At the HSE06 level, Bi3LuO6 (space group R-3, No. 148) shows a theoretical E_g (direct) of 3.68 eV, a theoretical SOC-corrected band gap of 3.37 eV, a crystallographic density D_x of 8.68 g/cm^3 and an energy above the lowest-energy combination of other phases of 66 meV atom⁻¹.

When Al2Sr3O6 (Pa-3) is measured, the band gap is 6.3 eV. At the HSE06 level, Al2Sr3O6 (space group I4/mmm, No. 139) shows a theoretical E_g (direct) of 3.90 eV, a theoretical SOC-corrected band gap of 3.68 eV, a crystallographic density D_x of 4.85 g/cm^3 and an energy above the lowest-energy combination of other phases of 56 meV atom⁻¹.

According to HSE06, BiPr3O4Br4 (space group Pmm2, No. 25) (remark: 4f levels left out) has a theoretical E_g (direct) of 4.71 eV and a theoretical SOC-corrected band gap of 3.98 eV.

According to HSE06, Cu2BaTe2 (space group Pnma, No. 62) has a theoretical E_g (direct) of 1.24 eV and a theoretical SOC-corrected band gap of 1.06 eV.

According to HSE06+D3, YBiSe3 (space group Pnma) has a theoretical E_g (direct) of 1.88 eV, a theoretical SOC-corrected band gap of 1.29 eV, a crystallographic density D_x of 7.13 g/cm^3 and an energy above the lowest-energy combination of other phases of 9 meV atom⁻¹.

According to HSE06, TaScN2 (space group P63/mmc, No. 194) has a theoretical E_g (direct) of 0.34 eV, a crystallographic density D_x of 9.92 g/cm^3 and an energy above the lowest-energy combination of other phases of -92 meV atom⁻¹.

At the HSE06 level, VNa2F5 (space group P21/c, No. 14) shows a theoretical E_g (direct) of 3.75 eV.

According to HSE06, HoNaTe2 (space group R-3m, No. 166) (remark: 4f levels left out) has a theoretical E_g (direct) of 3.02 eV and a theoretical SOC-corrected band gap of 1.48 eV.